Computed values

According to r2SCAN, Ti5Ge3 [P63/mcm] has a density of states within about 0.4 eV of the Fermi level of 0.661 states/eV per atom.
At the PBEsol+D3(BJ) level, BiIn2SbTe6 [No. 8] shows a calculated gap between filled and empty levels of 0.000 eV.